| Formula | Space group | Method | Remark | Enthalpy of mixing ΔH_mix from the Fm-3m end members Cs₂LaRuO₆ and Na₂LaRuO₆ [meV/atom] |
|---|---|---|---|---|
| ordered Cs₀.₅Na₁.₅LaRuO₆ | P-4m2, #115 | r²SCAN | doubtful: the cell and its end members may not have kept one structure | 0.814 |